CH3NC(CH3)O(a) → CH3NC(CH2)O(a) + H(a) on the Ru(10-11) facet by optB88-vdW//rev-vdW-DF2 (remark: not checked against measurements) => energy change of the surface reaction, each species adsorbed on its own -0.17 eV